DFT results

The 119Sn Mössbauer spectrum of Mg3In2Sn in Cmmm was studied in r2SCAN, where its isomer shift against CaSnO3 or SnO2 (Sn) equals 2.45 mm/s, its quadrupole splitting (Sn) equals -0.52 mm/s, its field gradient Vzz (Sn) equals 6.11 ×10²¹ V/m² and its field gradient's asymmetry (Sn) equals 0.37.
Within r2SCAN, the 119Sn Mössbauer spectrum of SnVSbO6 in P-31c is found to have an isomer shift against CaSnO3 or SnO2 (Sn) of 0.09 mm/s, a quadrupole splitting (Sn) of 0.05 mm/s, a field gradient Vzz (Sn) of -0.58 ×10²¹ V/m² and a field gradient's asymmetry (Sn) of 0.06.
Within r2SCAN+rVV10, the 119Sn Mössbauer parameters of orthorhombic ZrSnSe<sub>2</sub>S<sub>2</sub> in Pmn2<sub>1</sub> is found to have an isomer shift against CaSnO3 or SnO2 (Sn) of 1.33 mm/s, a quadrupole splitting (Sn) of -0.72 mm/s, a field gradient Vzz (Sn) of 8.65 ×10²¹ V/m² and a field gradient's asymmetry (Sn) of 0.10.
The 119Sn Mössbauer parameters of tetragonal ordered YPt<sub>2</sub>Sn<sub>0.5</sub>Si<sub>1.5</sub> in P-4m2 was studied in r2SCAN, where its isomer shift against CaSnO3 or SnO2 (Sn) equals 1.43 mm/s, its quadrupole splitting (Sn) equals 0.94 mm/s, its field gradient Vzz (Sn) equals -11.4 ×10²¹ V/m² and its field gradient's asymmetry (Sn) equals 0.00.
Within r2SCAN, the 119Sn Mössbauer parameters of tetragonal Y<sub>2</sub>SnGe<sub>2</sub> in P4/mbm is found to have an isomer shift against CaSnO3 or SnO2 (Sn) of 2.44 mm/s, a quadrupole splitting (Sn) of 1.58 mm/s, a field gradient Vzz (Sn) of -19.1 ×10²¹ V/m² and a field gradient's asymmetry (Sn) of 0.00.
Within r2SCAN, the 119Sn Mössbauer parameters of rhombohedral Ba<sub>2</sub>Pd<sub>6</sub>SnB in R-3m is found to have an isomer shift against CaSnO3 or SnO2 (Sn) of 1.70 mm/s, a quadrupole splitting (Sn) of 1.56 mm/s, a field gradient Vzz (Sn) of -18.8 ×10²¹ V/m² and a field gradient's asymmetry (Sn) of 0.00.
The 119Sn Mössbauer spectrum of PbSn2Cl6 in P21/c was studied in r2SCAN+rVV10, where its isomer shift against CaSnO3 or SnO2 (Sn) equals 4.02 mm/s, its quadrupole splitting (Sn) equals 0.75 mm/s, its field gradient Vzz (Sn) equals -9.02 ×10²¹ V/m² and its field gradient's asymmetry (Sn) equals 0.11.
The 119Sn Mössbauer parameters of orthorhombic Ca<sub>3</sub>In<sub>4</sub>Sn in Cmcm was studied in r2SCAN, where its isomer shift against CaSnO3 or SnO2 (Sn) equals 1.96 mm/s, its quadrupole splitting (Sn) equals 1.35 mm/s, its field gradient Vzz (Sn) equals -15.7 ×10²¹ V/m² and its field gradient's asymmetry (Sn) equals 0.48.
Within r2SCAN, the 119Sn Mössbauer parameters of hexagonal MgZr<sub>5</sub>Sn<sub>3</sub> in P6<sub>3</sub>/mcm is found to have an isomer shift against CaSnO3 or SnO2 (Sn) of 1.66 mm/s, a quadrupole splitting (Sn) of 0.59 mm/s, a field gradient Vzz (Sn) of -6.72 ×10²¹ V/m² and a field gradient's asymmetry (Sn) of 0.57.
The 119Sn Mössbauer spectrum of SnBiAs2 in R-3m was studied in r2SCAN+rVV10, where its isomer shift against CaSnO3 or SnO2 (Sn) equals 2.49 mm/s, its quadrupole splitting (Sn) equals -0.06 mm/s, its field gradient Vzz (Sn) equals 0.78 ×10²¹ V/m² and its field gradient's asymmetry (Sn) equals 0.00.
The 119Sn Mössbauer parameters of orthorhombic Sc<sub>4</sub>GaSnO in Cmcm was studied in r2SCAN, where its isomer shift against CaSnO3 or SnO2 (Sn) equals 1.75 mm/s, its quadrupole splitting (Sn) equals 0.29 mm/s, its field gradient Vzz (Sn) equals -3.53 ×10²¹ V/m² and its field gradient's asymmetry (Sn) equals 0.05.
Within r2SCAN, the 119Sn Mössbauer spectrum of Hf3Ti2Sn3 in P63/mcm is found to have an isomer shift against CaSnO3 or SnO2 (Sn) of 1.61 mm/s, a quadrupole splitting (Sn) of -1.02 mm/s, a field gradient Vzz (Sn) of 11.8 ×10²¹ V/m² and a field gradient's asymmetry (Sn) of 0.52.
The 119Sn Mössbauer spectrum of RbAgSnBr4 in P21/m was studied in r2SCAN+rVV10, where its isomer shift against CaSnO3 or SnO2 (Sn) equals 3.95 mm/s, its quadrupole splitting (Sn) equals 0.82 mm/s, its field gradient Vzz (Sn) equals -9.82 ×10²¹ V/m² and its field gradient's asymmetry (Sn) equals 0.20.
The 119Sn Mössbauer spectrum of SnLaCsBr6 in #149 was studied in r2SCAN+rVV10, where its isomer shift against CaSnO3 or SnO2 (Sn) equals 4.23 mm/s, its quadrupole splitting (Sn) equals 0.05 mm/s, its field gradient Vzz (Sn) equals -0.65 ×10²¹ V/m² and its field gradient's asymmetry (Sn) equals 0.00.
Within r2SCAN, the 119Sn Mössbauer parameters of tetragonal Pt<sub>6</sub>GaSn in I-42m is found to have an isomer shift against CaSnO3 or SnO2 (Sn) of 1.38 mm/s, a quadrupole splitting (Sn) of 0.07 mm/s, a field gradient Vzz (Sn) of -0.88 ×10²¹ V/m² and a field gradient's asymmetry (Sn) of 0.00.
Within r2SCAN, the 119Sn Mössbauer spectrum of AuGaSn in F-43m is found to have an isomer shift against CaSnO3 or SnO2 (Sn) of 2.30 mm/s and a quadrupole splitting (Sn) of 0.00 mm/s.
The 119Sn Mössbauer parameters of tetragonal CaInSn<sub>2</sub> in P4/mmm was studied in r2SCAN, where its isomer shift against CaSnO3 or SnO2 (Sn) equals 2.53 mm/s, its quadrupole splitting (Sn) equals -1.27 mm/s, its field gradient Vzz (Sn) equals 14.9 ×10²¹ V/m² and its field gradient's asymmetry (Sn) equals 0.40.
Within r2SCAN+rVV10, the 119Sn Mössbauer parameters of triclinic AuSnPSe<sub>3</sub> in P-1 is found to have an isomer shift against CaSnO3 or SnO2 (Sn) of 3.23 mm/s, a quadrupole splitting (Sn) of 0.96 mm/s, a field gradient Vzz (Sn) of -11.3 ×10²¹ V/m² and a field gradient's asymmetry (Sn) of 0.36.
Within r2SCAN, the 119Sn Mössbauer parameters of tetragonal TaNbSn in I4mm is found to have an isomer shift against CaSnO3 or SnO2 (Sn) of 1.52 mm/s, a quadrupole splitting (Sn) of 0.51 mm/s, a field gradient Vzz (Sn) of -6.15 ×10²¹ V/m² and a field gradient's asymmetry (Sn) of 0.00.
Within r2SCAN, the 119Sn Mössbauer parameters of hexagonal Nb<sub>4</sub>SnC<sub>2</sub>P in P-6m2 is found to have an isomer shift against CaSnO3 or SnO2 (Sn) of 2.00 mm/s, a quadrupole splitting (Sn) of 2.20 mm/s, a field gradient Vzz (Sn) of -26.6 ×10²¹ V/m² and a field gradient's asymmetry (Sn) of 0.00.
The 119Sn Mössbauer parameters of tetragonal LaZn<sub>2</sub>Sn<sub>2</sub> in I4/mmm was studied in r2SCAN, where its isomer shift against CaSnO3 or SnO2 (Sn) equals 1.94 mm/s, its quadrupole splitting (Sn) equals -1.09 mm/s, its field gradient Vzz (Sn) equals 13.2 ×10²¹ V/m² and its field gradient's asymmetry (Sn) equals 0.00.
The 119Sn Mössbauer spectrum of YSnTe in P4/nmm was studied in r2SCAN+rVV10, where its isomer shift against CaSnO3 or SnO2 (Sn) equals 2.11 mm/s, its quadrupole splitting (Sn) equals 1.68 mm/s, its field gradient Vzz (Sn) equals -20.3 ×10²¹ V/m² and its field gradient's asymmetry (Sn) equals 0.00.
The 119Sn Mössbauer parameters of trigonal SrMg<sub>2</sub>InSn<sub>2</sub> in P-3m1 was studied in r2SCAN, where its isomer shift against CaSnO3 or SnO2 (Sn) equals 2.12 mm/s and its quadrupole splitting (Sn) equals 0.04 mm/s.
Within r2SCAN, the 119Sn Mössbauer parameters of cubic Pu<sub>3</sub>SnC in Pm-3m is found to have an isomer shift against CaSnO3 or SnO2 (Sn) of 1.69 mm/s and a quadrupole splitting (Sn) of 0.00 mm/s.